Formula; Space group; Method; Result
thulium zirconium antimonide TmZrSb; I4/mmm, no. 139; DFT (r2SCAN); formation energy -0.89 eV per atom
indium aluminum sulfide InAlS3; Cc, no. 9; DD-r²SCANH with spin-orbit coupling; calculated band gap 4.03 eV
La-Ni-Bi compound LaNiBi; P4/nmm, no. 129; r²SCAN+rVV10; "density 9.07 g/cm³; energy above competing phases 207 meV/atom; cohesive energy 4.56 eV/atom; states at Fermi level 0.37 per eV per atom"
CuI (dopant: Li, doping density: 10^15/cm³, growth: 250 °C at anion share 0.85); -; VASP (PBEsol with hybrid band edges); "log10 of the holes per cm³ 18.97; log10 of the compensating charge per cm³ 16.98"